Computed values

compound; space group; functional; result
La-Co-In compound La6CoIn; C2/m; r²SCAN; "unscreened plasma energy of free electrons 2.39 eV; least unscreened plasma energy over polarisations 2.26 eV; lowest plasmon 10.11 eV; plasmonic quality −ε1/ε2 at 633 nm 0.40; sunlight absorbed by an opaque piece 36 %; daylight through a 10 nm film 25 %"
IrAgZn2; Fm-3m; r²SCAN; "unscreened plasma energy of free electrons 7.17 eV; lowest plasmon 13.07 eV; plasmonic quality −ε1/ε2 at 633 nm 0.62; sunlight absorbed by an opaque piece 30 %; daylight through a 10 nm film 33 %; mean interband ε2 from 800 to 2500 nm 19"